With BLYP, we obtain for HfCuIn [P-62m, #189] ((0001)-plane biaxial strain: +1.5%) an atomic volume of 19.5 Å³/atom.
Calculations on Sr6Pt2Au [P-31m, #162] ((0001)-plane biaxial strain: +1.2%) with r2SCAN yield an energy relative to the unstrained structure of 1.604 meV/atom and a direction-averaged in-plane stress σip (positive for tension) of 0.550 GPa.
Calculations on InGa2B2Bi5 [R3m, #160] with SCAN yield a density of states within about 0.2 eV of the Fermi energy of 0.180 states/eV per atom.
With r2SCAN+rVV10+SOC, we obtain for Pb4H8N2S2 [C2/c, #15] a calculated Eg^dir of 1.744 eV.
Calculations on TiNbSb [I4mm] with HSE06 yield a density of states within about 0.2 eV of the Fermi energy of 0.416 states/eV per atom, an average Fermi velocity of 5.022 10⁵ m/s, a Voigt–Reuss–Hill shear modulus of 89.85 GPa, a Young's modulus (Voigt–Reuss–Hill average) of 226.0 GPa, an elastic tensor component C11 of 244.1 GPa and an elastic tensor component C12 of 106.9 GPa.
Calculations on Ca2Pt2Zn [Immm] with PET-OMat-S (machine-learned potential) yield a bulk elastic modulus of 78 GPa.
With PBEsol, we obtain for antiperovskite Sr3SnO an atomic volume of 26.5 Å³/atom.
With TPSS, we obtain for Ti2CN [P-3m1, #164] (P-3m1-ordered, unlike-pair fraction 100%) (remark: doubtful: it includes the strain energy of another functional's geometry) a relative energy vs. the P-3m1 ordering with 33% heteroatomic pairs of 13.17 meV/atom.
With r2SCAN+rVV10, we obtain for MnN2Se2 [P-3m1] (-3% biaxial strain in the (0001) plane) a net spin moment of 0.61 μB/atom.
With HSE06, we obtain for Ag2Al3 [I4/mmm, #139] a formation energy from the elements of 0.04 eV per atom.
With r2SCAN, we obtain for Mn3NiS6 [R-3, #148] (remark: doubtful) a formation energy from the elements of -0.78 eV per atom.
With PBEsol, we obtain for BaScAuTe3 [Cmcm, #63] (remark: without LO-TO splitting) a highest optical phonon frequency at Γ of 205 cm^-1.